B2GP-PLYP-D3(BJ)//ωB97X-D3(BJ) run on gas-phase ion-pair formation e⁻ + ZnEt → Zn⁺ + C2H5⁻ + e⁻ (remark: not checked against measurements) finished: thermochemical reaction threshold ΔE(0 K) = 10.05 eV
B2GP-PLYP-D3(BJ)//ωB97X-D3(BJ) run on WO2⁺ + OH + 2e⁻ channel in electron ionization of gas-phase WO2(OH) (remark: not checked against measurements) finished: thermochemical reaction threshold ΔE(0 K) = 13.91 eV
PBEsol ΔSCF on r2SCAN+rVV10 geometries run on a-SiO2 (4.1 OH/nm²), C atom (in a molecule with no bond to the surface; bonded to 3 H and C) of intact adsorbed butanal, adsorbed at an areal density of 0.69/nm² (remark: its lab check passed, but had no case like this; one small patch, and a learned potential made the glass; the surface is metastable, as it has a lower form; at best metastable, as a reacted form is lower) finished: C 1s BE (vs. E_vac of the adsorbate-free surface, one-point calibration to experiment) = 289.88 eV
rev-vdW-DF2//r2SCAN+rVV10 run on Mo(110) (clean surface), reaction [C4H9S]* + Ru(EtCp)2 → EtCp* + [C4H9S]Ru(EtCp) (Ru(EtCp)2 = bis(ethylcyclopentadienyl)ruthenium) at a full inhibitor layer of butanethiol (bound by BuSH → C4H9S* + ½ H2; 5.9 per nm²), less one molecule per cell,, 1.54 nm² of surface per supercell (remark: not checked against measurements; a structure isn't fully relaxed; from a constrained structure, not a true saddle) finished: transition-state energy relative to the separated reactants = 4.71 eV, activation barrier from the adsorbed state = 5.32 eV
r2SCAN run on diamond cubic Si (space group Fd-3m), bismuth–fluorine defect pair (Bi(Si)–F(i)), charge state 0, C_3v symmetry finished: defect bond length d_F-Si from a single-k-point calculation in the 64-site supercell = 1.721 Å, total spin magnetic moment = 0 Bohr magnetons
PBEsol run on β-Si3N4(0001) with 6.0 NH2 and 6.0 NH per nm², band of the rock of NH2 bonded to Si (the lower in wavenumber of 2 such; 2 modes per cell) at the reacting site after the step N-H* + MoCl5 → N-MoCl4* + HCl, 1.5 nm² cell (remark: not checked against measurements; the product may have lower forms; less sure, as it couples to atoms that were held) finished: IR intensity per cell with the field normal to the surface = 0.5 km/mol
r2SCAN on r2SCAN+rVV10 geometries run on zinc-blende ZnS(110), with one H2S for each top Zn, a third of them split into SH and H, surface S atom (bonded to H and 3 Zn; 2.2 Å below the surface's top heavy atom; one of 2 alike) (remark: the surface is metastable, as it has a lower form) finished: ground-state QTAIM charge of S = -0.51 e, q_Bader(S) with the core hole (hole charge included) = -0.38 e
PBEsol (partly with r2SCAN force constants) + T-matrix and Boltzmann transport run on corundum (Al2O3), nitrogen substituting for oxygen, charge 0, 1 unpaired e⁻, defect conc. 1E20/cm³ (remark: the same calculation in r2SCAN missed its lab check; leaves out scattering by the defect's spin or reorientation) finished: average inverse relaxation time for phonon-defect scattering at 2 THz (force-constant change ΔK only) = 0.053 ns⁻¹, average inverse relaxation time for phonon-defect scattering at 3 THz (force-constant change ΔK only) = 0.30 ns⁻¹, average inverse relaxation time for phonon-defect scattering at 4 THz (force-constant change ΔK only) = 1.1 ns⁻¹, average inverse relaxation time for phonon-defect scattering at 6 THz (force-constant change ΔK only) = 10 ns⁻¹, average inverse relaxation time for phonon-defect scattering at 8 THz (force-constant change ΔK only) = 30 ns⁻¹, average inverse relaxation time for phonon-defect scattering at 12 THz (force-constant change ΔK only) = 51 ns⁻¹
PBEsol run on MgO (space group Fm-3m), Sn on Mg's site next to a vacancy of Mg, in the lowest form on its migration path (remark: not checked against measurements) finished: minimum principal component of the elastic dipole tensor for q = 0 (positive = expansive) = 5.3 eV, intermediate eigenvalue of the elastic dipole tensor in charge state 0 (positive for lattice expansion) = 5.7 eV, maximum eigenvalue of the elastic dipole tensor Pij for q = 0 (positive = expansive) = 7.4 eV
DD-r2SCAN run on diamond-cubic Ge (space group Fd-3m), N on Ge's site next to Si on Ge's site, net spin 0 μB at charge +1 and 1 μB at charge 0 (remark: a lower electronic state was found; one charge would lose its carrier to a band; such values missed their lab check) finished: structural relaxation energy of the q = +1 state from the atomic positions of the q = 0 state = 0.25 eV, S (q = +1, from the q = 0 geometry) = 14, effective vibrational energy ħΩ of the charge +1 state along the +1/0 configuration coordinate = 18 meV, structural relaxation energy of the q = 0 state from the atomic positions of the q = +1 state = 0.23 eV, S (q = 0, from the q = +1 geometry) = 18, effective vibrational energy ħΩ of the charge 0 state along the +1/0 configuration coordinate = 13 meV
LDA run on lanthanum-doped wurtzite GaN (8.33% of cation sites), (0001) film, in-plane biaxial strain 0%, a single quasi-random Ga44La4N48 configuration (remark: not checked against measurements) finished: square of the thickness-mode electromechanical coupling factor kt = 2.5 %
harmonic transition-state theory on r2SCAN+rVV10//rev-vdW-DF2 run on surface reaction Ti(NH2)I4_ads → Ti(NH)I4_ads + H_ads on TiN(100), N/Ti termination (remark: the same calculation in rev-vdW-DF2 missed its lab check on barriers) finished: log10(kf/s⁻¹) at 200 °C = 1.1, log10(kf/s⁻¹) at 300 °C = 3.1, log10(kf/s⁻¹) at 400 °C = 4.6, log10(k_rev/s⁻¹) at 300 °C, per site at unit coverages = 6.7
DD-RSH-CAM run on cassiterite (SnO2), indium substituting for tin (remark: a lower state may be missing; the host's gap may be too wide; this method missed its lab check) finished: (0/1-) level relative to the valence band maximum = 1.78 eV, (0/1-) level's depth below the conduction band minimum = 2.36 eV
HISS run on nitrogen-on-oxygen substitutional defect in amorphous indium-gallium-zinc oxide (In:Ga:Zn molar ratio of 2:2:1), first shell of the O site before the defect is introduced: Ga at 1.86 Å, In at 2.09 and 2.23 Å (remark: a learned potential made the glass; not checked against measurements, and a related check on crystals missed; a single hole may be bound too weakly; one site in one model) finished: (0/1-) level's depth below the conduction band minimum = 0.93 eV, (0/1-) level relative to the valence band maximum = 2.72 eV
rev-vdW-DF2 run on reaction Hf(N(CH3)2)2(NH2)* → Hf(N(CH3)2)2* + NH2* on Hf/N-terminated HfN(100) (remark: this method missed its lab check; the program warned about an electronic state) finished: transition-state energy relative to the adsorbed reactant = 0.82 eV
RPBE run on pseudomorphic Re on Ag(110) (remark: the same calculation in r2SCAN+rVV10 missed its lab check on wetting) finished: film growth energy per atom for ML 1 with unstrained bulk metal as the reference (negative sign = wetting) = 3.92 eV, energy per atom to add ML 2, referenced to strain-free bulk metal = -0.72 eV, energy per atom to add ML 3, referenced to strain-free bulk metal = 0.07 eV, Δγ = (EML/sub − E_sub − N E_bulk)/A = 5.01 J m-2, cohesive energy per atom of the first monolayer on the substrate, including film–substrate bonding, vs. free atoms (positive = bound) = 3.12 eV, energy of the substrate-capped first monolayer relative to the uncapped overlayer, per film atom = -0.82 eV
DLPNO-CCSD(T)/CBS//B3LYP-D4 plus ωB97M-V/SMD solvation run on aqueous cleavage of the Si-H bond of Si(SiH3)(CH3)(OH)-H (a cluster model of silicon with carbon) by water, competing associative path, not the lowest found, 3 extra explicit waters, pure water (remark: this method missed its lab check) finished: effective activation Gibbs energy at 25 °C (maximum rise above the lowest preceding minimum, reactants included) = 134.5 kJ mol⁻¹
LDA run on Hf0.5Zr0.5O2:Ca (6.25 cat%) in the monoclinic P21/c phase with compensating V_O on 3.12% of sites, epitaxially strained to the (001) plane of the polar phase at 0% biaxial strain, in its own lowest-energy orientation, single Hf15Zr15Ca2O62 SQS (remark: not checked against measurements) finished: mean strain-clamped static permittivity, electronic plus ionic = 17.8, clamped out-of-plane static dielectric constant with the long axis normal to the film and the 2-fold axis in-plane = 15.1, mean electronic dielectric constant = 5.02, lowest principal low-frequency permittivity at constant strain, electronic plus ionic = 14.9, middle eigenvalue of the static dielectric tensor at fixed strain = 19.0, maximum principal static dielectric constant, strain-clamped = 19.5
HSE06 (relaxed in HSE06) run on F on O's site in amorphous InGaZnO4, at an O site originally bonded to Ga at 1.83 Å, In at 2.11 Å, In at 2.18 Å, In at 2.27 Å, Fermi level at the conduction band minimum, against ½F2 and ½O2 (remark: a learned potential made the glass; not checked against measurements; one site in one model; includes a lasting rearrangement of the glass) finished: E_f (q = -1) = 1.00 eV
ωB97X-D3(BJ) run on gaseous NCl, name: nitrogen monochloride finished: zero-point vibrational energy = 0.054 eV, harmonic wavenumber (ωe) = 870 cm^-1
ωB97M-V/SMD//B3LYP-D4 with 12 explicit outer waters run on the aqueous equilibrium [SnF5(OH)]²⁻ + HF ⇌ [SnF6]²⁻ + H2O (remark: not checked against measurements, and ωB97M-V/SMD's mean absolute error on binding constants is 1.8 log units) finished: logarithm of the equilibrium constant (log_10 K) at 25 °C = 2.9, standard Gibbs free energy change for the reaction at 25 °C = -16.8 kJ mol⁻¹
harmonic transition-state theory on rev-vdW-DF2 run on the reaction CCHCHC(O)CHC* → CHCHC* + CCHCO* on Ru(10-15) (remark: this method missed its lab check on barriers) finished: log10(kf/s⁻¹) at 200 °C = 8.6, log10(kf/s⁻¹) at 300 °C = 9.5, log10(kf/s⁻¹) at 400 °C = 10.2, log10(k_rev/s⁻¹) at 300 °C, per site at unit coverages = 5.0
ωB97X-D3(BJ) run on transition state of the gas-phase reaction Hf(CH3O)(MeCp)2(CH3) + SiH3OH → Hf(OSiH3)(CH3O)(MeCp)(CH3) + MeCpH, singlet path; second reactant: a molecular model of a lone silanol, in its smallest model; surface modeled: silica; MeCpH: 1-methylcyclopentadiene finished: interatomic distance R(H-C) of the incipient bond = 1.36 Å, H–C Mayer bond order (forming bond) = 0.51
r2SCAN run on tetragonal PbTiO3, indium substituting for titanium finished: Q_Bader(In), q = -1 = 1.96 e
ωB97X-D3(BJ) run on gaseous GaH2(OEt)⁻, doublet, anion of: ethoxodihydridogallium finished: zero-point vibrational energy = 2.209 eV
scalar-relativistic MP2 run on isolated Kr⁰–Sn⁰ atom pair, unrestricted formalism, lowest electronic state obtained (remark: unlike r2SCAN's) finished: 2M_S at R = 0.5 Å = 2
vdW-DF2 run on benzene adsorbed on bare NiAl(110), coverage 1.08 per nm², intact (remark: the same calculation in r2SCAN+rVV10 missed its lab check) finished: E_slab+ads − E_slab − E_ads,free = -0.39 eV
CCSD(T)//ωB97X-D3(BJ) run on gas-phase dissociation GaH2(OtBu) → GaH(OtBu) + H (remark: not checked against measurements) finished: energy required to break the bond at T = 0 K = 3.38 eV
r2SCAN+rVV10//rev-vdW-DF2 run on *Ta(NH3)Br2 → *Ta(HBr)(NH2)Br on ε-TaN(10-11) (N-terminated) (remark: the same calculation in rev-vdW-DF2 missed its lab check; a lower path, on which other bonds change too, may exist; the barrier may be too low, as DFT didn't follow the whole path) finished: transition-state energy relative to the adsorbed reactant = 2.26 eV
LAK with a full core hole on r2SCAN geometries run on a-InGaO (In:Ga = 3:1), O atom (neighbours Ga at 1.83 Å (which has 4 O), In at 2.12 Å (5 O), In at 2.14 Å (6 O); 3.62 Å from the defect) at an O vacancy (charge 0; the missing O was bonded to 2 In and 1 Ga; nearest metals Ga at 1.6 Å, In at 2.0 Å, In at 2.6 Å, In at 2.9 Å and In at 3.7 Å) (remark: such values missed their lab check; a learned potential made the glass) finished: chemical shift of the O K absorption edge onset vs. the same atom with the defect absent = -0.24 eV, shift in the center of gravity of the O K-edge absorption relative to the same atom without the defect = 0.36 eV
PBEsol run on 4-formula-unit SrTiO3 perovskite supercell with 1 La substituted for Sr and 1 Al for Ti, lowest arrangement found, (111) film at +2% biaxial strain, space group P1, pseudocubic axes a ≤ b ≤ c (remark: not checked against measurements; functionals disagree on how polar it is; for one orientation of the dopants; the cell is polar, so this may be a frozen ferroelectric's response; omits the quantum motion that keeps real SrTiO3 non-polar; includes local shifts around the defects) finished: ionic polarization calculated from formal charges = 8.4 μC/cm²
ωB97M-V/SMD//B3LYP-D4 run on the fifth transition state in the aqueous cleavage of the Si-O bond of SiF3-OB(OH)3⁻ (a cluster model of borosilicate glass) by HF, 3 further explicit waters, etchant at 1 mol/L, associative path; at this point: Si-O breaks finished: Si-O Wiberg bond order (bond to the leaving group) = 0.07, IAO net charge q(Si) of the central atom = 2.03 e, IAO-derived partial atomic charge on the O being displaced = -0.76 e